First-principles data

With LAK on r2SCAN geometries, we obtain for a Zn atom (bonded to 4 O; to 5 O without the defect; 2.50 Å from the defect) at an O vacancy (charge 0; the missing O was bonded to 1 In, 2 Ga and 1 Zn; nearest metals Ga at 1.6 Å, In at 2.1 Å, Ga at 2.2 Å, Zn at 2.5 Å and Ga at 2.9 Å) in amorphous InGaZnO₄ with a low mass density of 4.75 g cm⁻³ (remark: such values missed their lab check; a learned potential made the glass) a C_Q(⁶⁷Zn) of -23.4 MHz.